Computed values

Calculations on the loss of H⁻ from Co(O)H₂ on gas-phase electron attachment to leave neutral Co(O)H with ωB97M-V//ωB97X-D3(BJ) (remark: not checked against measurements; the double hybrid and the other functionals disagree; a species has a lower, rearranged form; the neutral has a lower form) yield a thermochemical threshold energy at 0 K of 0.62 eV.

With RPBE on r2SCAN+rVV10 geometries, we obtain for (001)-oriented polar orthorhombic Hf₀.₅Zr₀.₅O₂ (space group Pca2_1) between short-circuited (110)-oriented molybdenum electrodes (8 cation planes thick, ordered alloy, bcc Mo strained to fit the film, abrupt single-domain model, polarization counted from cubic fluorite, with 1/2 O removed and 1/2 N added for each outermost cation at its top interface, at the top electrode) (remark: the same calculation in r2SCAN+rVV10 missed its lab check; includes any change in the interface's bonding) a change in the electron barrier on polarization switching (pointing away from the electrode minus toward it) of 0.14 eV.

With harmonic transition-state theory on r2SCAN+rVV10//rev-vdW-DF2, we obtain for the reaction Ti(N(CH3)2)2Cl* + AlH(CH3)2Cl* → Ti(N(CH3)2)2(CH3)Cl* + AlH(CH3)Cl* on Al-terminated Al3Ti(110) (remark: the same calculation in rev-vdW-DF2 missed its lab check on barriers) a log10 of the forward rate constant in s⁻¹ (200 °C, per site at unit coverages) of 2.6, a log10 of the forward rate constant in s⁻¹ (300 °C, per site at unit coverages) of 4.1, a log10 of the forward rate constant in s⁻¹ (400 °C, per site at unit coverages) of 5.2 and a log10 of the backward rate constant in s⁻¹ (300 °C, per site at unit coverages) of 6.3.

Calculations on β-Si₃N₄(0001) with 6.0 NH₂ and 6.0 NH per nm², after replacing 0.7 NH₂ per nm² by Cl (1.50 nm² cell) with r2SCAN+rVV10 yield a highest occupied level of the slab's upper half (relative to vacuum) of -4.66 eV and a lowest unoccupied level of the slab's upper half (relative to vacuum) of -0.58 eV.

With r2SCAN-D4/SMD//B3LYP-D4, we obtain for aqueous-phase rupture of the Zr–N linkage in Zr(OH)₃-NH₂, a molecular model of surface-oxidised zirconium nitride, by water alone (3 further explicit waters, in pure water, hydrolysis) (remark: this method missed its lab check; the change with temperature is unreliable; the metal has fewer neighbors than in many solids, so may react far more easily than its film; the metal may hold too few waters; ωB97M-V's barriers on metals are below measured ones) a log10 of the Eyring rate per bond in s⁻¹ (80 °C, in pure water) of 6.4 and a log10 of the Eyring rate per bond in s⁻¹ (160 °C, in pure water) of 7.5.

Calculations on an In atom (with a share of the trapped electrons; neighbours O at 2.16, 2.16, 2.21 and 2.29 Å; nearest metal Zn at 2.79 Å; 1.71 Å from the defect) at an O vacancy (charge 0; the missing O was bonded to 1 In and 3 Zn; nearest metals Zn at 1.6 Å, In at 1.7 Å, Zn at 1.8 Å, Zn at 2.8 Å and Zn at 3.3 Å) in am-InGaZnO₄ with r2SCAN (remark: such values missed their lab check, which had only other elements; a learned potential made the glass; includes a lasting rearrangement of the glass) yield a quadrupole coupling C_Q of ¹¹⁵In of -139 MHz and a field-gradient asymmetry η of 0.66.

Calculations on HF adsorbed on Si(111), with one CH3 on each top Si atom (coverage 0.87 per nm², intact) with RPBE-D3//r2SCAN+rVV10 (remark: not checked against measurements) yield an adsorption energy (negative if bound) of -0.13 eV.

With optB88-vdW//rev-vdW-DF2, we obtain for N₂H₄* on (CH₃)₃CN-precovered Mo(110), 2.9 (CH₃)₃CN nm⁻² (1.75 nm² cell) (remark: the same calculation in rev-vdW-DF2 missed its lab check on clean surfaces; the clean surface's cell may differ in width) a change in adsorption energy from the clean surface (positive if weaker) of 0.74 eV.